First-principles data

According to PBEsol, the point defect V_Al× in rhombohedral ordered In0.5GaAl0.5O3 [R3] (40-atom supercell) has a net spin magnetization integrated over the cell of 3 μB and a maximum spin magnetic moment on a single atom of 0.297 μB.
According to PBE, the point defect Ge_Al (site 2 of 4) in monoclinic Al7P3As4 [C2] (substitution level 1/14) (remark: doubtful) has a net spin magnetization integrated over the cell of 0.374 μB and a maximum spin magnetic moment on a single atom of 0.049 μB.
At the r2SCAN level, the point defect Ge_N in nitratine (NaNO3) (Ge doping level: 25%) shows a net spin magnetization integrated over the cell of 1 μB and a maximum spin magnetic moment on a single atom of 0.301 μB.
According to PBEsol, the point defect Ga_Si in monoclinic ordered ZnSn0.5Si0.5O3 [P2_1/c] (substitution level 1/4) has a net spin magnetization integrated over the cell of 0.978 μB and a maximum spin magnetic moment on a single atom of 0.071 μB.
According to LDA, the point defect V_Sn× (site 2 of 6) in monoclinic ordered Sn0.6Ge0.4 [Cm] (30-atom supercell) has a net spin magnetization integrated over the cell of 0.000 μB and a maximum spin magnetic moment on a single atom of 0.000 μB.
According to PBE, the point defect Co_Os in FeSi-type OsSi [P2_13] (Co doping level: 12.5%) has a net spin magnetization integrated over the cell of 1 μB and a maximum spin magnetic moment on a single atom of 0.753 μB.
At the PBE level, the point defect Vac_O× (6-fold site) in tetragonal VScSr2O6 [I4/m] (30-atom supercell) shows a net spin magnetization integrated over the cell of 2 μB and a maximum spin magnetic moment on a single atom of 0.654 μB.
According to r²SCAN+rVV10, the point defect S_i× in tetragonal MnS [I-4m2] (32-atom supercell) has a net spin magnetization integrated over the cell of 0.000 μB and a maximum spin magnetic moment on a single atom of 4.184 μB.
At the PBE level, the point defect Fe_Ti (site 3 of 3) in trigonal Ti3SrBa2O9 [P3m1] (substitution level 1/6) shows a net spin magnetization integrated over the cell of 4 μB and a maximum spin magnetic moment on a single atom of 3.160 μB.
According to PBEsol, the point defect V_Cl× in monoclinic KO3Cl [P2_1/m] (40-atom supercell) has a net spin magnetization integrated over the cell of 1 μB and a maximum spin magnetic moment on a single atom of 0.274 μB.
According to PBEsol, N substituting for O in calcite CaCO3 [R-3c] (1 in 24) has a net spin magnetization integrated over the cell of 1 μB and a maximum spin magnetic moment on a single atom of 0.334 μB.
At the HSE06 level, As substituting for S in W2SSeTe2 [P3m1] (1 in 4) (remark: doubtful) shows a net spin magnetization integrated over the cell of 0.500 μB and a maximum spin magnetic moment on a single atom of 0.106 μB.
At the PBEsol level, a neutral Mg vacancy (next to 1 S and 3 Te) in Mg2STe [P3m1] (36-atom cell) (remark: doubtful) shows a net spin magnetization integrated over the cell of 0.194 μB and a maximum spin magnetic moment on a single atom of 0.027 μB.
According to PBEsol, the point defect S_Cl (site 2 of 4) in monoclinic FeKCl4 [P2_1/c] (substitution level 1/16) has a net spin magnetization integrated over the cell of 19 μB and a maximum spin magnetic moment on a single atom of 3.724 μB.
According to LDA, the point defect In_Ti (site 1 of 2) in orthorhombic ordered Zr0.25Ti0.75O2 [C222] (substitution level 1/9) has a net spin magnetization integrated over the cell of 0.999 μB and a maximum spin magnetic moment on a single atom of 0.366 μB.
At the LDA level, the point defect V_Sc× (6-fold site) in trigonal Sc3C2F [P-3m1] (24-atom supercell) (remark: doubtful: the moment doesn't fit the electron count, so bands are partly filled on this k-mesh) shows a net spin magnetization integrated over the cell of 2.421 μB and a maximum spin magnetic moment on a single atom of 0.251 μB.
According to PBE, the point defect Se_I (3-fold site) in orthorhombic BaI2 (Se doping level: 6.25%) has a net spin magnetization integrated over the cell of 0.998 μB and a maximum spin magnetic moment on a single atom of 0.413 μB.
At the LDA level, the point defect F_O (site 2 of 3) in tetragonal ordered PbZr0.5Ti0.5O3 [I4mm] (F doping level: 8.33%) (remark: doubtful) shows a net spin magnetization integrated over the cell of 0.500 μB and a maximum spin magnetic moment on a single atom of 0.286 μB.
At the PBE level, Sn substituting for In (site 1 of 2) in In2GaAlS6 [R3] (1 in 6) (remark: doubtful) shows a net spin magnetization integrated over the cell of 0.238 μB and a maximum spin magnetic moment on a single atom of 0.057 μB.
According to WC, the point defect Si_N in cubic Hf3N4 [I-43d] (substitution level 1/16) (remark: doubtful) has a net spin magnetization integrated over the cell of 0.481 μB and a maximum spin magnetic moment on a single atom of 0.075 μB.
According to r2SCAN, Ge substituting for N (site 4 of 4) in alpha-Si3N4 [P31c] (1 in 16) has a net spin magnetization integrated over the cell of 1 μB and a maximum spin magnetic moment on a single atom of 0.346 μB.
At the LDA+U level, the point defect N_O (site 1 of 2) in trigonal InCu2ScO4 [P-3m1] (substitution level 1/16) shows a net spin magnetization integrated over the cell of 1 μB and a maximum spin magnetic moment on a single atom of 0.264 μB.
At the vdW-DF level, the point defect Bi_Sn in trigonal SnZrSe4 [P-3m1] (substitution level 1/4) (remark: doubtful: the moment doesn't fit the electron count, so bands are partly filled on this k-mesh) shows a net spin magnetization integrated over the cell of 0.555 μB and a maximum spin magnetic moment on a single atom of 0.072 μB.
According to r2SCAN, the point defect V_P× (next to 3 Al and 1 Ga) in rhombohedral ordered Ga0.5Al0.5P [R3m] (28-atom supercell) has a net spin magnetization integrated over the cell of 1 μB and a maximum spin magnetic moment on a single atom of 0.179 μB.